Computed values

an isolated pair of neutral Ca and Fe atoms, lowest electronic state found, head-on collision, by centre-of-mass energy / scalar-relativistic MP2 (remark: not checked against measurements; far from CCSD(T), as second order isn't enough) / turning-point distance for a collision energy of 3 eV: 1.553 Å / turning-point distance for a collision energy of 10 eV: 1.280 Å / turning-point distance for a collision energy of 30 eV: 1.115 Å